Simulation summary

nonpolar o-phase (Pbcn) ZrO₂ (111) film with 5 layers of metal ions and vacuum on both sides, indexed on a 5.0 × 5.6 × 5.2 Å cell, with 1 HF taken up on each face per 48 Å² cell
functional: r2SCAN on r2SCAN+rVV10 geometries
remark: not checked against measurements; the Pbcn crystal isn't quite a minimum; the bare film is only metastable; it may have no barrier to the lower form; only metastable
adsorption energy per HF relative to the bare film (negative if favorable): -2.349 eV

isolated slab with 8 metal-atom layers built from bulk ferroelectric Pca21 Hf₀.₅Zr₀.₅O₂ in the (101) orientation, polar axis c, Hf and Zr in alternate planes, with 1 × (O replaced by 2 F) on each face per 37 Å² cell
functional: one-shot HSE06 on r2SCAN+rVV10 orbitals and geometries
remark: not checked against measurements; includes the effect of the field from its faces' net charge; the bare film is only metastable; it may have no barrier to the lower form; only metastable
E_sub per substitution of 2 F for one O on the pristine slab, using HF and producing H₂O (negative when energetically favoured): -3.165 eV

antipolar Pbca HfO₂ (100) slab in vacuum (6 cation layers), indexed on a 10.0 × 5.2 × 5.0 Å cell, with 1 H2O taken up on each face per 26 Å² cell
functional: one-shot HSE06 on r2SCAN+rVV10 orbitals and geometries
remark: the same calculation in r2SCAN+rVV10 missed its lab check; the bare film is only metastable
adsorption energy per H₂O relative to the bare film (negative if favorable): -1.824 eV